Calculated properties

crystal	case	theory	quadrupole coupling eQVzz/h of ¹¹⁵In [MHz]	net spin on the atom (in its Voronoi cell) [electrons]
bixbyite In2O3	nitrogen–aluminum complex (N_O–Al_In), charge 0, spin 1/2, on the In site with 6 O at a mean 2.18 Å, about C1 symmetry, nucleus: In with 5 O at 2.11 to 2.22 Å and 1 N at 2.47 Å, 2.47 Å from the atom with the most spin	r²SCAN on HSE06 geometries	-144	0.016